Computed values

At the PET-OMat-S+D3(BJ) (machine-learned potential) level, AlB5N6 in P-62m (-4.5% uniaxial strain along [1-100], other dimensions held) shows an E_strained − E_unstrained of 48.37 meV atom⁻¹ and a uniaxial stress σ (positive in tension) of -37.87 GPa. According to GGA-PBEsol, Hf1 N1 in Fm-3m (on the lattice of TiN) has a DOS within ~0.2 eV of EF of 0.243 states/eV per atom, a mean Fermi speed of 12.85 10⁵ m/s, a shear modulus (VRH average) of 277.3 GPa, a Young's modulus E in the Hill approximation of 726.5 GPa, a single-crystal elastic constant C11 of 1462 GPa and a single-crystal elastic constant C12 of 223.9 GPa. In experiments on unstrained Hf1 N1 (cubic, Fm-3m), the shear modulus is 202 GPa. In experiments on unstrained Hf1 N1 (fcc, Fm-3m), the Young's modulus is 530 GPa. At the GGA-PBE level, Ge1 Mg1 N2 in R3m (remark: without LO-TO splitting) shows a top zone-centre optical mode of 813 cm⁻¹. According to GGA-PBEsol, MgHg3S2Se2 in Cm has a computed E_gap of 0.00 eV. At the GGA-PBE level, Cu1 Hg2 Zr1 in F-43m (+1% biaxial strain in the (001) plane) shows a DOS within ~0.2 eV of EF of 0.435 states/eV per atom, a mean Fermi speed of 5.446 10⁵ m/s, an E_strained − E_unstrained of 0.365 meV atom⁻¹ and a half-trace of the in-plane stress tensor (compression negative) of 0.386 GPa. According to DFT-LDA, Na₂SO₄-V (+1% uniaxial strain along [100]) has a cell parameter a of 5.820 angstrom, a length of lattice vector b of 9.521 angstrom, a lattice parameter c of 12.06 angstrom, a density of 2.824 g/cm^3, a mean nearest-neighbor separation of 1.710 angstrom and a minimum first-shell distance around Na of 2.273 angstrom. Measurements on Na2SO4 (oF56, Fddd) find a = 5.86 Å (on the paper's own axes). Measurements on unstrained Na2SO4 (Fddd) find a density of 2.69 g/cm³ (288 to 298 K). At the HSE06@PBE level, Pt1 Rb2 S2 in Immm shows a computed minimum vertical band gap of 2.908 eV. At the r2SCAN meta-GGA level, O2 Pb1 Sn1 in P4mm (+1.5% uniaxial strain along [110]) (remark: doubtful) shows an orientationally averaged effective hole mass (harmonic average) of 1.581 mₑ. At the r2SCAN meta-GGA level, Pt3Ge in Fm-3m (at 15 GPa) shows an atomic volume of 14.6 A^3/atom. According to PET-OMAD-S (machine-learned potential), Al7 As4 Sb3 in R3m (+0.5% biaxial strain in the (0001) plane) has an E_strained − E_unstrained of 0.446 meV atom⁻¹ and a half-trace of the in-plane stress tensor (compression negative) of 0.576 GPa. According to GGA-PBE, ordered Sc₀.₂₅In₀.₅Ga₀.₂₅N in P3m1 (at 5 GPa) (remark: without LO-TO splitting) has a top zone-centre optical mode of 674 cm⁻¹. At the r2SCAN meta-GGA level, K2PbAs2 in Ibam (on the lattice of K2GeAs2) (remark: without LO-TO splitting) shows a top zone-centre optical mode of 221 cm⁻¹. At the revPBE level, Mg1 O3 Ti1 in P4mm (remark: doubtful) shows a CBM effective mass of 1.07 mₑ. According to MACE-MPA-0 (machine-learned potential), Si6 Ta2 V1 in C222 has a lowest zone-centre optic mode frequency (negative when imaginary) of 132.5 cm⁻¹. According to r2SCAN meta-GGA, ordered Mg₀.₅Zn₀.₅Se in R-3m has a CBM effective mass of 0.24 mₑ. According to GGA-PBE, Hf1 O4 Si1 in P-4m2 has a density of 7.187 g/cm^3, a mean nearest-neighbor separation of 1.872 angstrom, a cell parameter a of 3.317 angstrom, a lattice parameter c of 5.681 angstrom and an average of the 4 shortest interatomic distances from the Si site of 1.806 angstrom. In experiments on Hf1 O4 Si1 (hafnon, zircon type, I41/amd), the density is 7 g/cm³. At the PET-OMat-S (machine-learned potential) level, Pb1 Se1 Te1 Zn1 in R3m shows a single-crystal elastic constant C11 of 0.50 GPa, a single-crystal elastic constant C12 of 68.95 GPa, a single-crystal elastic constant C13 of 0.16 GPa, a single-crystal elastic constant C33 of 17.54 GPa and a single-crystal elastic constant C44 of -49.10 GPa. At the GGA-PBEsol level, a freestanding sheet of Hf1 S1 Se1 (-0.5% biaxial strain in its plane) shows a CBM depth below vacuum of 5.05 eV. At the GGA-PBEsol level, MnWSn in P63/mmc shows a ΔEf of 0.69 eV atom⁻¹. According to GGA-PBEsol, O6 Pb1 Sn1 Ti2 in R-3 (remark: doubtful) has a CBM effective mass of 2.29 mₑ. According to GGA-PBE, Cr1 Nb1 O6 Pb1 Sr1 in F-43m (-0.75% biaxial strain in the (001) plane) has a density of 7.111 g/cm^3, a mean nearest-neighbor separation of 2.141 angstrom, a minimum first-shell distance around Pb of 2.795 angstrom, a longest center-to-vertex distance in the Pb coordination polyhedron of 2.813 angstrom and a relative change in the (001) interplanar spacing of 0.528 %. According to GGA-PBEsol, Ga2AlAs3 in Imm2 (+2% uniaxial strain along [010]) has a longest center-to-vertex distance in the As coordination polyhedron of 2.482 angstrom and a strain averaged over the two transverse directions of -0.496 %. According to HSE06@PBE, Al2 O6 Pb1 Zr1 in R32 (on the lattice of BaAl2ZrO6) has a computed E_gap of 3.76 eV. According to r2SCAN meta-GGA, Ag1 Al2 Ti1 in P-6m2 has an atomic volume of 16.3 A^3/atom.